DFT results

Within rev-vdW-DF2, the band of the Mo-N stretch of N bonded to two C and Mo (3 modes per cell) at the reacting site after the step O-H* + Mo(NMe2)4 → O-Mo(NMe2)3* + HNMe2 on α-cristobalite SiO₂(101) surface with 4.9 single silanol groups per nm² (1.6 nm² cell) (remark: the product may have lower forms) is found to have a mean bond distance of the stretching bonds of 1.943 Å.